Simulation summary

T-phase (P42/nmc) ZrO$_2$ (001) film with 6 layers of metal ions and vacuum on both sides, hkl in the 3.6 × 3.6 × 5.2 Å cell setting, 1 HCl/26 Å² adsorbed on each face / PBEsol on r2SCAN+rVV10 geometries (remark: not checked against measurements; the film left that phase as it relaxed, and what it became depends on the search; sensitive to the arrangement of H) / magnitude of the difference between its faces' vacuum levels: 0.00 eV
m-HfO$_2$ (100) slab in vacuum (P21/c, 6 cation layers), 2 H$_2$O adsorbed on each surface per 27 Å² cell / r2SCAN+rVV10 (remark: not checked against measurements; sensitive to the arrangement of H) / magnitude of the difference between its faces' vacuum levels: 0.00 eV / change in ionisation energy from the bare film (from the bulk band edge, mean of both faces): -0.78 eV
T-phase (P42/nmc) Hf$_{0.5}$Zr$_{0.5}$O$_2$ (112) film with 8 layers of metal ions and vacuum on both sides, indexing cell: 3.6 × 3.6 × 5.2 Å, cation order: alternating Hf/Zr planes, H$_2$O coverage: 5 per 37 Å² cell on each face / PBEsol on r2SCAN+rVV10 geometries (remark: not checked against measurements; the film left that phase as it relaxed, and what it became depends on the search; some molecules are loosely bound and turn easily; sensitive to the arrangement of H) / magnitude of the difference between its faces' vacuum levels: 0.01 eV
a free-standing (112) film of 6 cation layers cut from anatase (I41/amd) TiO2, with 2 H2O taken up on each face per 29 Å² cell / r2SCAN+rVV10 (remark: not checked against measurements; sensitive to the arrangement of H) / magnitude of the difference between its faces' vacuum levels: 0.01 eV / change in ionisation energy from the bare film (from the bulk band edge, mean of both faces): -1.58 eV